Computed values

SrCu2Si2 (I4/mmm), element: Cu
functional: r2SCAN, with a core hole
mean EB(Cu 2p3/2) with the core hole included: 933.25 eV
largest Cu 2p3/2 core-level shift between any two sites: 0.00 eV